Simulation summary

compound  space group  system  theory  remark  result
Ge5C  P-62m  As substituting for C, 16.7% As  GGA-PBE  doubtful  density of states within about 0.4 eV of the Fermi level 0.137 states/eV per atom
LaThW₂B₈  Amm2  -  DFT-LDA  -  density of states within about 0.4 eV of the Fermi level 0.248 states/eV per atom
TiSeTe  P6̄m2  -  optB88-vdW  -  density of states within about 0.4 eV of the Fermi level 0.662 states/eV per atom
Nb2STe3  -  sheet  GGA-PBE  -  density of states within about 0.4 eV of the Fermi level 0.684 states/eV per atom
Nb4S5Se3  P3m1  Cl substituting for S (site 4 of 5), 20% Cl  GFN1-xTB (tight binding)  doubtful: the average over energy may be far from the value at the Fermi level itself, and can even change the other way  density of states within about 0.4 eV of the Fermi level 0.915 states/eV per atom
ordered Sn₀.₂₅Ge₀.₇₅  P4̄m2  neutral missing Sn atom (VSn), 32 atoms per supercell  GGA-PBEsol  -  density of states within about 0.4 eV of the Fermi level 0.244 states/eV per atom
ordered W₀.₇₅Mo₀.₂₅B₂  P3m1  -  revTPSS  -  density of states within about 0.4 eV of the Fermi level 0.269 states/eV per atom
ordered Ta₀.₅Nb₀.₅Co₂  F4̄3m  -  GGA-PBE  -  density of states within about 0.4 eV of the Fermi level 1.446 states/eV per atom
Si₂CGe  Cm  -  DFT-LDA  -  density of states within about 0.4 eV of the Fermi level 0.125 states/eV per atom
Mg5Hg3  P63/mcm  neutral Hg-on-Mg antisite (8-fold site), 32-atom cell  PBE+D3(BJ)  -  density of states within about 0.4 eV of the Fermi level 0.282 states/eV per atom
HfWC₂  P6̄m2  -  optB86b-vdW  -  density of states within about 0.4 eV of the Fermi level 0.562 states/eV per atom
VSi₂  P3₁12  As on the Si site (As_Si), on 1 of 18 sublattice sites  r2SCAN+SOC  -  density of states within about 0.4 eV of the Fermi level 0.441 states/eV per atom
TaMoSe₄  P6̄m2  vanadium on the Mo site, -0.75% (0001) epitaxial strain, dopant fraction 1/4  PBE+D3(BJ)  doubtful  density of states within about 0.4 eV of the Fermi level 0.516 states/eV per atom
PbSiGe₂  P4̄m2  -  GGA-PBE  -  density of states within about 0.4 eV of the Fermi level 0.100 states/eV per atom
Ca₂Y₂CAs₂  P6̄m2  Se on the As site (SeAs), x_Se = 12.5%  r2SCAN meta-GGA  doubtful  density of states within about 0.4 eV of the Fermi level 0.175 states/eV per atom
ordered TiS₁.₅Se₀.₅  P3m1  neutral missing Se atom (VSe), 24 atoms per supercell  r2SCAN meta-GGA  doubtful  density of states within about 0.4 eV of the Fermi level 0.397 states/eV per atom
Au2GaSn2Sb  P-4m2  -  GGA-PBEsol  doubtful  density of states within about 0.4 eV of the Fermi level 0.490 states/eV per atom
Fe₇Ni  Cmmm  neutral antisite Fe on the Ni sublattice (FeNi), 32 atoms per supercell  GGA-PBEsol  -  density of states within about 0.4 eV of the Fermi level 1.018 states/eV per atom; spin polarisation near the Fermi level 2.15 %; net spin moment of the cell 69.05 μB; largest spin moment on one atom 2.440 μB
SnGeSi  P3m1  -  optB88-vdW  -  density of states within about 0.4 eV of the Fermi level 0.070 states/eV per atom
NbSiC₂  P3m1  N on the C site (NC) (site 5 of 6), on 1 of 18 sublattice sites  r2SCAN meta-GGA  -  density of states within about 0.4 eV of the Fermi level 0.162 states/eV per atom
MgInAl₂Si₂  Pmn2₁  -  PBE+D2  -  density of states within about 0.4 eV of the Fermi level 0.334 states/eV per atom
Cu  -  neutral Cu self-interstitial (Cuᵢ), 27 atoms per supercell  r2SCAN meta-GGA  -  density of states within about 0.4 eV of the Fermi level 0.303 states/eV per atom
Al₂NAs  P3m1  -  RPBE  -  density of states within about 0.4 eV of the Fermi level 0.108 states/eV per atom
TaNb₂MoAs₈  Cm  Al on the As site (AlAs) (next to 3 Nb and 2 Ta), x_Al = 4.17%  SCAN  -  density of states within about 0.4 eV of the Fermi level 0.257 states/eV per atom
ZrTa₂Au  Ama2  -  r2SCAN meta-GGA  -  density of states within about 0.4 eV of the Fermi level 0.751 states/eV per atom
Cr  Im-3m  -  DFT-LDA  doubtful  density of states within about 0.4 eV of the Fermi level 0.782 states/eV per atom; Drude plasma energy (mean over directions) 7.139 eV; resistivity times mean free path, ρλ (mean over directions) 5.854 10⁻¹⁶ Ω m²
ScAg2Al  Fm-3m  neutral Al vacancy, 32-atom cell  GGA-PBE  -  density of states within about 0.4 eV of the Fermi level 0.436 states/eV per atom
HfTi₂VO₈  Cmmm  neutral missing Ti atom (Va_Ti), 24 atoms per supercell  GGA-PBEsol  doubtful: the average over energy may be far from the value at the Fermi level itself, and can even change the other way  density of states within about 0.4 eV of the Fermi level 0.341 states/eV per atom
TiNbRu4Al2  P4/mmm  -  GGA-PBE  doubtful  density of states within about 0.4 eV of the Fermi level 0.467 states/eV per atom
NiAs-type AlAs  -  (112̄0) surface, 3.7 Å thin film  GGA-PBE  doubtful  density of states within about 0.4 eV of the Fermi level 0.209 states/eV per atom
O3-NaTiO2  R-3m  Hf substituting for Ti, 14.3% Hf  GGA-PBEsol  -  density of states within about 0.4 eV of the Fermi level 0.427 states/eV per atom
B2 CoFe  Pm-3m  neutral Co vacancy, 32-atom cell  GGA-PBE  doubtful  density of states within about 0.4 eV of the Fermi level 0.602 states/eV per atom; spin polarisation near the Fermi level -50.64 %